First-principles data

When a surface Cu atom (bonded to 9 Cu, and to Br of the adsorbate; level with the adsorbate-free surface's top heavy atom; one of 4 alike) beside reacted BBr3 (split into BBr2 (on Cu) and Br (on Cu)) on adsorbate-free Cu (111) facet (θ = 1.14 nm⁻²) is calculated with r2SCAN ΔSCF on r2SCAN+rVV10 geometries (remark: its lab check passed, but had no case like this; other products may be lower), the Cu 2p3/2 core-electron binding energy (CEBE) from EF on a scale anchored to one measured line is 932.60 eV, the Cu 2p3/2 BE shift from the substrate signal is -0.20 eV, the initial-state Cu 2p3/2 chemical shift referenced to the substrate signal is -0.35 eV and the Cu 2p3/2 final-state shift vs. the substrate line is 0.15 eV.